We ran PBEsol ΔSCF on r2SCAN geometries on Cl on O's site next to N on O's site in beta-Ga2O3 (C2/m) (charge 0, on the O site with 3 Ga at 1.84 to 1.94 Å and the O site with 4 Ga at 1.87 to 2.07 Å, atom: N with 4 Ga at 1.87 to 1.96 Å, part of the defect) (remark: such values missed their lab check) and found that its N 1s core-level shift with respect to N_O in the -1 charge state is 0.66 eV.

When an N atom (in C11H24HfN3; bonded to 2 C and Hf; N-C 1.44 to 1.45 Å, N-Hf 2.04 Å) of reacted HfCp(NMe2)3 (turned into C11H24HfN3 (with H from the slab, on O)) on hydroxylated m-ZrO2(-111) at a bridging OH coverage of 4.5 nm⁻² (coverage 0.75 per nm²) is calculated with PBEsol ΔSCF on r2SCAN+rVV10 geometries (remark: not checked against measurements; other products may be lower), the N 1s BE shift with respect to N attached to 2 C and one Hf in the free CpHf(NMe2)3 molecule is -0.29 eV.

We ran r2SCAN ΔSCF on antisite Ga on the N sublattice (Ga_N) in gallium mononitride (charge -2, atom: N with 4 Ga at 1.90 to 1.99 Å, 3.3 Å from the defect) (remark: such values missed their lab check) and found that its change in nitrogen 1s binding energy from its perfect-crystal value is -1.08 eV, its initial-state term of ΔEB(N 1s) (defective minus perfect crystal) is -0.98 eV and its final-state term of the N 1s CLS (referenced to the defect-free bulk) is -0.10 eV.

We ran PBEsol ΔSCF on HSE06 geometries on an N atom (bonded to 2 Si at 1.72 Å and 1 Ga at 1.89 Å; 4.9 Å from the defect's centre; 1.1 Å into the amorphous Si3N4 from the interface at the metal face (0001) of Al0.25Ga0.75N) at interstitial H (charge -1; 4.9 Å into the amorphous Si3N4 from the interface at the metal face (0001) of Al0.25Ga0.75N) in a stack of Si3N4 on polar Al0.25Ga0.75N surfaces (remark: atoms' shifts narrowly missed their lab check; one small model of the interface; includes this model's interface dipole) and found that its N 1s BE shift (reference: mean line position inside defect-free Al0.25Ga0.75N) is -0.77 eV, its N 1s ΔBE (initial-state part, ref. mean BE inside Al0.25Ga0.75N without the defect) is -1.25 eV and its final-state contribution to the N 1s binding-energy shift relative to the mean line inside defect-free Al0.25Ga0.75N is 0.48 eV.

We ran r2SCAN ΔSCF on r2SCAN+rVV10 geometries on an N atom (bonded to 2 H and C, and to Ru of the surface) of intact adsorbed BuNH2 on Ru(0001) slab with H adatoms in threefold fcc sites at full monolayer coverage (coverage 0.99 per nm²) (remark: not checked against measurements) and found that its core-level N 1s binding-energy shift (relative to N bonded to 2 H and C in gaseous BuNH2, after adding the adsorbate-free surface's work function) is -0.42 eV, its initial-state part of the N 1s shift (relative to N bonded to 2 H and C in gaseous BuNH2, after adding the adsorbate-free surface's work function) is 2.56 eV and its final-state (screening) part of the N 1s shift (relative to N bonded to 2 H and C in gaseous BuNH2, after adding the adsorbate-free surface's work function) is -2.98 eV.

We ran RPBE ΔSCF on r2SCAN+rVV10 geometries on an N atom (in C2H6N; bonded to 2 C, and to 2 Ir of the surface) of the adsorbed product of the step Hf(NMe2)4 → Hf(NMe2)3* + NMe2* on clean (111) surface of iridium (coverage 0.98 per nm²) (remark: not checked against measurements; the product may have lower forms) and found that its N 1s core-electron binding energy shift (ΔCEBE) from N attached to 2 C and one Hf in an isolated Hf(NMe2)4 molecule after adding the work function of the surface without adsorbate is 1.18 eV.

We ran PBEsol ΔSCF on r2SCAN geometries on a Ge–N defect pair (Ge_Si–N_Si) in elemental silicon (charge -1, atom: N with 3 Si at 1.83 Å, part of the defect) (remark: such values missed their lab check; one k-point can split like atoms by about 0.3 eV) and found that its N 1s core-level shift with respect to N_Si in the -1 charge state is 0.00 eV.

When an N atom (bonded to 2 C and Si, and to Hf of the surface) of intact adsorbed SiMe3(NMe2) on fluorinated monoclinic HfO2(-111), with 18.3 F per nm² (coverage 0.76 per nm²) is calculated with PBEsol ΔSCF on r2SCAN+rVV10 geometries (remark: not checked against measurements; the surface is metastable, as it has a lower form; a bond of the surface opens), the XPS chemical shift of N 1s with respect to N bonded to 2 C and one Si in gaseous (dimethylamino)trimethylsilane is 2.78 eV.